{"compound": "Zn2Mg2SeTe3", "space_group": "R3m", "method": "DD-RSH-CAM", "calculated E_gap [eV]": 2.96}
{"compound": "Al4P2AsSb", "space_group": "I-4", "method": "LAK", "calculated E_gap [eV]": 1.88}